Calculated properties

With DFT (r2SCAN), we obtain for YThW2N6 (Imm2) a mass density of 10.53 g/cm^3, an E_coh per atom of 6.72 eV per atom and a DOS at EF of 0.153 per eV per atom. Calculations on SmLuP2 (R-3m) with DFT (r2SCAN) yield a mass density of 7.07 g/cm^3, a formation energy with respect to competing phases of 11 meV/atom and a DOS at EF of 0.09 per eV per atom. Calculations on hexagonal InZnLa (P63/mmc, No. 194) with DFT (r2SCAN) yield a mass density of 6.78 g/cm^3, an E_coh per atom of 3.16 eV per atom and a DOS at EF of 0.36 per eV per atom. Calculations on tetragonal FeBaSi2O6 (I4/mmm, No. 139) with DFT (r2SCAN) yield a mass density of 4.04 g/cm^3, a formation energy with respect to competing phases of 35 meV/atom and an E_coh per atom of 6.10 eV per atom. With r²SCAN+U, we obtain for orthorhombic MnBe2La2O7 (P21212, No. 18) a mass density of 5.24 g/cm^3 and a formation energy with respect to competing phases of 95 meV/atom. Calculations on cubic FePbO3 (Pm-3m, No. 221) with DFT (r2SCAN) yield a mass density of 8.95 g/cm^3, a formation energy with respect to competing phases of 69 meV/atom, an E_coh per atom of 4.53 eV per atom and a DOS at EF of 0.14 per eV per atom. Calculations on Na3AcO3 (Pm-3m) with DFT (r2SCAN) yield a mass density of 4.59 g/cm^3, a formation energy with respect to competing phases of 41 meV/atom and an E_coh per atom of 4.32 eV per atom. Calculations on GaSe6Cl3 (Cm) with rev-vdW-DF2 yield a mass density of 3.16 g/cm^3.